Calculated properties

Formula  Space group  Case  experimental value  Method  Remark  Result
CdAlSbTe  Pmn2_1  zinc substitutional on cadmium  -  the study of a defect (r²SCAN+rVV10, against HSE06's band edges)  -  defect formation energy at mid-gap under the most favorable growth conditions 0.08 eV
K4TeO5  I4  -  -  r2SCAN  -  ΔEf -1.62 eV atom⁻¹
CdAlAsSe  R3m  Na on Cd's site  -  r²SCAN+rVV10, against HSE06's band edges  -  acceptor transition level relative to the valence band maximum 0.61 eV; min(ET − EV, EC − ET) for the deepest defect level 0.61 eV
Cd2SiO4  Pnma  -  -  r²SCAN+rVV10  -  shear modulus G 17 GPa; Young's modulus (Y) 48 GPa
Mg2ZnSeS2  Cmc2_1  -  -  an optimally tuned hybrid (PBE-based, with a spin-orbit correction)  -  calculated Eg,dir − Eg,fund (OT hybrid functional) 0.00 eV
andalusite-type Al2GeO5  -  -  -  HSE06  -  ΔEf -2.62 eV atom⁻¹
maricite-type AgMnVO4  -  -  -  r²SCAN+U  -  ΔEf -1.89 eV atom⁻¹
orthorhombic Ta3N5  -  -  density 9.85 g/cm³  r²SCANh  -  calculated lowest direct bandgap 2.46 eV; calculated E_gap with SO coupling 2.24 eV; ρ 10.00 g cm⁻³; ΔE vs. competing phases -122 meV per atom
tetragonal BaMoO4  -  -  -  HSE06  -  total magnetic moment per atom 0.00 Bohr magnetons per atom
chalcopyrite CdSiAs2  I-42d  -  -  the study of doping limits (r²SCAN+rVV10, against HSE06's band edges)  -  n-type pinning energy below the CBM 0.12 eV; EF − EV at the p-type doping limit -0.35 eV
Pd8Pt7RuF48  R-3  -  -  r²SCAN0  -  volume 13.1 Å3/atom
α-Mg2C3  -  cadmium in an interstitial position  -  the study of a defect (r²SCAN, against HSE06's band edges)  -  defect formation energy at mid-gap under the most favorable growth conditions 3.87 eV; formation energy of the interstitial with the Fermi level at midgap, referenced to the pure element 3.57 eV
Na2HfSi2O7  P-1  -  -  G₀W₀@r²SCAN  -  calculated G0W0 band gap 7.92 eV
Sr3(BO3)2  R-3c  spin-paired calculation  -  r2SCAN  -  calculated bandgap energy 5.19 eV
Sc5Rh2In4  Pbam  (021) surface plane  -  r2SCAN  -  surface formation energy 1.43 J/m²
Pb5Zr2Ti3O15  Amm2  -  -  r2SCAN  -  self-trapping energy of the electron polaron 0.54 eV; depth of the electron polaron state below the conduction band minimum 1.50 eV; electron self-trapping energy at a metal or metalloid site 0.54 eV
Dy4Ti3SnO14  R-3m  -  -  HSE06  4f levels left out  calculated lowest direct bandgap 4.75 eV
C2O2N2Br2  P2_12_12_1  -  -  r²SCAN+rVV10  -  ΔEf 0.22 eV atom⁻¹
BaIn2Sb4  Pnma  -  -  the study of doping limits (r²SCAN+rVV10, against HSE06's band edges)  -  n-type pinning energy below the CBM -0.09 eV; EF − EV at the p-type doping limit -0.36 eV
NiMo2S4  P-3m1  -  -  r²SCAN+rVV10  -  ΔEf -0.66 eV atom⁻¹
TaNb4C4  I4/m  interstitial Se  -  r2SCAN  with one C atom pushed out of its site, with the framework broken  Eb of one added Se atom -1.63 eV
Rb2Cd2O3  P2_1/c  -  -  DD-r²SCANH with spin-orbit coupling  -  difference between the lowest direct and fundamental band gaps (E_dir − Eg) in DD-r2SCANH 0.00 eV
Ti5Sn4  P6_3/mcm  -  -  PBEsol  -  ΔEf -0.42 eV atom⁻¹
LiAlSe2  I-42d  (211) surface plane  -  r2SCAN  -  surface formation energy 0.63 J/m²